PBE+D3 run on BiSH [P4/nmm] finished: volume = 16.9 Å³/atom
DFT (PBEsol) run on CrAsO4 [Cmcm] (remark: not the ground state) finished: volume = 11.1 Å³/atom